Calculated properties

Calculations on hexagonal CsVF6 (cesium hexafluorovanadate(V)) [P6_3mc] with r2SCAN+rVV10 yield a volume of 19 Å³/atom. Calculations on rhombohedral NiMn2TiO6 [R3] (transition: Curie) with r2SCAN+rVV10 fit to orders, Monte Carlo yield a Curie temperature by the fit to orders of 204 K. With DFT-r2SCAN, we obtain for tetragonal MnCoIr2 [P4/mmm] a magnetic moment of 0.1 μB/atom. Calculations on monoclinic K4ThO4 [C2/m] with DFT-r2SCAN yield a volume of 21 Å³/atom.